At the r2SCAN level, a Sn substitutional on In (SnIn) (next to 2 Sb and 4 Se) in In$_2$SbSe (P4/mmm, No. 123) (1 out of 16) (remark: doubtful) shows a substitution energy of 0.32 eV. According to HSE06, an In substitutional on Au (InAu) in ZrAu (P4/nmm, No. 129) (1 out of 16) (remark: doubtful: it includes the strain energy of another functional's geometry) has a substitution energy of 0.76 eV.